- α-quartz SiO2(10-10) with 7.6 vicinal silanols per nm², band of the O-H stretch of hydrogen-bonded OH bonded to Si (5 modes per cell), 1.3 nm² cell: r²SCAN+rVV10 (remark: such values missed their lab check in r2SCAN+rVV10) intensity-weighted harmonic frequency ΣI_iω_i/ΣI_i 3394 cm-1, harmonic frequency with H replaced by D 2476 cm-1
- 4H-SiC (P63mc), C on Si's site next to Cl on C's site, 4H polytype, charge +3, Cs symmetry, local vibrational mode: the 4th highest of 4, mostly of atoms other than the defect's C, in a phonon gap: DFT (r2SCAN) (remark: its lab check passed, but had no case like this) harmonic wavenumber ν̃ 648 cm-1
- NH2/H-terminated Si(100)-(2×1) (one of each per dimer, all NH2 on the same side of the dimer row), band of the scissor of NH2 bonded to Hf and Si (one mode per cell) at the reacting site after the step N-H* + HfCl4 → N-HfCl3* + HCl, 1.2 nm² cell: r²SCAN+rVV10 (remark: the product may have lower forms) band position (harmonic approximation) 1537 cm-1, harmonic frequency with H replaced by D 1130 cm-1
- β-Si3N4(0001) with surface densities of 6.0 nm⁻² for NH2 and 6.0 nm⁻² for NH, band of the symmetric N-H stretch of NH2 bonded to Si (one mode per cell) at the reacting site after the step N-H* + MoF6 → N-MoF5* + HF, 1.5 nm² cell: rev-vdW-DF2 (remark: such values missed their lab check in r2SCAN+rVV10; the product may have lower forms) band position (harmonic approximation) 3400 cm-1
- sapphire (Al2O3), C-H pair (C_O–H_i), charge +3, C1 symmetry, local vibrational mode: the highest of 4, mainly a stretch of C-H: PBEsol at r²SCAN's lattice harmonic wavenumber ν̃ 3128 cm-1
- gaseous IrHF2⁻, doublet, anion of: difluorohydridoiridium: ωB97X-D3(BJ) harmonic wavenumber of normal mode 1 of 6 in order of increasing frequency 163 cm-1, harmonic wavenumber of normal mode 2 of 6 in order of increasing frequency 206 cm-1, harmonic wavenumber of normal mode 3 of 6 in order of increasing frequency 402 cm-1, harmonic wavenumber of normal mode 4 of 6 in order of increasing frequency 528 cm-1, harmonic wavenumber of normal mode 5 of 6 in order of increasing frequency 549 cm-1, harmonic wavenumber of normal mode 6 of 6 in order of increasing frequency 2392 cm-1
- wurtzite GaN (P63mc), B on Ga's site, charge 0, C3v symmetry, local vibrational mode: the highest of 4, 2-fold degenerate: RPBE at r²SCAN's lattice (remark: may lie within the host's longitudinal optical band) harmonic wavenumber ν̃ 758 cm-1
- monoclinic Ga2O3, C at the O position, charge -2, at a 4-fold site of O, Cs symmetry, local vibrational mode: the only one, mainly a stretch of Ga-C: PBEsol at r²SCAN's lattice (remark: its lab check passed, but had no case like this) harmonic wavenumber ν̃ 900 cm-1
- bare Ru(0001), loss peak (mostly the symmetric C-H stretch of CH3 bonded to C) in the infrared difference spectrum (after less before, reacting groups only, field normal to the surface, 20 cm-1 line width) of the step Et* + H* → C2H6 (earlier: C2H6 dissociates at a bond to H), 1.0 nm² cell: r²SCAN+rVV10 (remark: such values missed their lab check in r2SCAN+rVV10; the product may have lower forms) band position (harmonic approximation) 2998 cm-1
- HfO2 (Pca21), N on O's site next to interstitial H, charge 0, at a 3-fold site of O, C1 symmetry, local vibrational mode: the 3rd highest of 3, a bend or wag of H across its bond to N: HSE06 at r²SCAN's lattice (remark: may lie within the host's longitudinal optical band) harmonic wavenumber ν̃ 838 cm-1
- Ge(100)-(2×1), with one H on each dimer atom, band of the skeletal bend at N bonded to two C and Hf (mixed with the torsion of CH3 bonded to C; skeletal bend at Hf bonded to Ge and three N; the 3rd highest in wavenumber of 3 such; one mode per cell) at the reacting site after the step Ge-H* + Hf(NEtMe)4 → Ge-Hf(NEtMe)3* + HNEtMe, 1.3 nm² cell: DFT-PBEsol (remark: the product may have lower forms) band position (harmonic approximation) 298 cm-1